* amorphous InGaZnO<sub>4</sub> generated with a cooling rate of 3 K/ps, Zn atom (neighbours O at 1.93, 1.97, 2.07 and 2.13 Å; nearest metal Ga at 2.91 Å), defect-free, quenched sample 1: r2SCAN ΔSCF (remark: not checked against measurements; a learned potential made the glass) Zn 2p core-level binding energy shift relative to the Zn average in the defect-free film 0.33 eV